Simulation summary

## film of HgIn(011̄2) on Cu(100), fit 3
r2SCAN+rVV10 results
work of separation: 2.11 J m-2
minimum interfacial distance: 2.64 angstrom
work function of HgIn minus that of Cu: -0.448 eV